## CaPtAl2, (11-20)-oriented slab, thickness ≈ 9 Å, indices referred to the ordered cell
hybrid DFT (HSE06) results
theoretical band gap E_g: 0.00 eV

## HgSbP (space group P3m1), (11-20) surface, 7.7 Å film
hybrid DFT (HSE06) results
theoretical band gap E_g: 0.68 eV

## Sr4Cu4SOSe2F4 (space group I4mm)
DFT (r2SCAN) results
theoretical band gap E_g: 1.11 eV

## LaIrNi2 (space group R3m)
hybrid DFT (HSE06) results
theoretical band gap E_g: 0.00 eV

## CaLa2Cu3 (space group P4/mmm)
OFR2 results
theoretical band gap E_g: 0.00 eV

## ordered Mg0.5Hg0.5Se (010) (space group Cm), 10.7 Å thick film
DFT (LDA) results
theoretical band gap E_g: 1.21 eV

## Mg2BN2Br, (010)-oriented slab, film thickness ~10 Å
hybrid DFT (HSE06) results
theoretical band gap E_g: 3.48 eV

## TiIn (100) (space group Pmma), 9.7 Å thick film
DFT (r2SCAN) results
theoretical band gap E_g: 0.00 eV